Computed values

Calculations on rhombohedral Al₂CoFe₄ in R3̄m with EAM (force field) yield a lowest q = 0 optical phonon frequency ν_opt (minus sign if imaginary) of 150.1 1/cm.